Calculated properties

monoclinic HfO2 [No. 14], Ti_Hf-N_i associate, minimum-energy configuration at every charge state; r2SCAN meta-GGA (remark: not checked against measurements); lowest principal value of the defect elastic dipole, q = -1, Fermi energy at the valence-band maximum (expansion positive): -5.0 eV; intermediate principal value of the force dipole tensor (elastic dipole, positive for dilation of the crystal) in the -1 charge state, EF at the valence band top: 5.2 eV; maximum eigenvalue of the elastic dipole tensor Pij for q = -1 and EF = E_VBM (positive = expansive): 8.5 eV
β-SiC, N_Si-V_Si associate, ground-state configuration along the migration path; r2SCAN meta-GGA (remark: a rival form or path lies close; not checked against measurements); lowest principal value of the defect elastic dipole, q = -1, Fermi energy at the valence-band maximum (expansion positive): -19.6 eV; intermediate principal value of the force dipole tensor (elastic dipole, positive for dilation of the crystal) in the -1 charge state, EF at the valence band top: -18.2 eV; maximum eigenvalue of the elastic dipole tensor Pij for q = -1 and EF = E_VBM (positive = expansive): -4.4 eV
α-quartz SiO2 [No. 154], Pd_i center, ground-state configuration along the migration path; HSE06 hybrid DFT (remark: a rival form or path lies close; not checked against measurements); lowest eigenvalue of the elastic dipole tensor in charge state 0 (positive for lattice expansion): 3.2 eV; second-largest principal component of the elastic dipole tensor for charge state 0 (positive if the defect expands the lattice): 3.3 eV; largest principal value of the elastic dipole tensor in charge state 0 (positive for lattice expansion): 3.9 eV
GaN, B_Ga-N_i associate, minimum-energy configuration at every charge state; r2SCAN meta-GGA (remark: not checked against measurements); lowest principal value of the defect elastic dipole, q = +1, Fermi energy at the valence-band maximum (expansion positive): -6.4 eV; intermediate principal value of the force dipole tensor (elastic dipole, positive for dilation of the crystal) in the +1 charge state, EF at the valence band top: -3.5 eV; maximum eigenvalue of the elastic dipole tensor Pij for q = +1 and EF = E_VBM (positive = expansive): 10.1 eV
Ru, Ag_Ru-V_Ru associate, ground-state configuration along the migration path; DFT (PBEsol) (remark: a rival form or path lies close; this method missed its lab check); lowest principal elastic dipole moment (positive sign: defect expands the lattice): -3.7 eV; intermediate eigenvalue of the elastic dipole tensor (positive for lattice expansion): -3.5 eV; maximum eigenvalue of the elastic dipole tensor Pij (positive = expansive): -0.3 eV
diamond cubic Si [Fd-3m], N on Si's site next to interstitial O, in its lowest form at each charge; HSE06 hybrid DFT; lowest principal value of the defect elastic dipole, q = -1, Fermi energy at the valence-band maximum (expansion positive): -18.3 eV; intermediate principal value of the force dipole tensor (elastic dipole, positive for dilation of the crystal) in the -1 charge state, EF at the valence band top: -7.6 eV; maximum eigenvalue of the elastic dipole tensor Pij for q = -1 and EF = E_VBM (positive = expansive): 7.2 eV
wurtzite ZnO [P63mc], K on Zn's site, in its lowest form at each charge; r2SCAN meta-GGA (remark: not checked against measurements); lowest principal value of the defect elastic dipole, q = -1, Fermi energy at the valence-band maximum (expansion positive): 10.3 eV; intermediate principal value of the force dipole tensor (elastic dipole, positive for dilation of the crystal) in the -1 charge state, EF at the valence band top: 10.8 eV; maximum eigenvalue of the elastic dipole tensor Pij for q = -1 and EF = E_VBM (positive = expansive): 10.8 eV
AlN, Li_Al-O_N associate, minimum-energy configuration at every charge state; r2SCAN meta-GGA (remark: not checked against measurements); lowest principal value of the defect elastic dipole, q = -1, Fermi energy at the valence-band maximum (expansion positive): -5.5 eV; intermediate principal value of the force dipole tensor (elastic dipole, positive for dilation of the crystal) in the -1 charge state, EF at the valence band top: 5.5 eV; maximum eigenvalue of the elastic dipole tensor Pij for q = -1 and EF = E_VBM (positive = expansive): 6.9 eV